Computed values

Fe3Mo3Ge2 (space group R32, no. 155) by r2SCAN+rVV10 -> net magnetic moment μ 0.9 μB per atom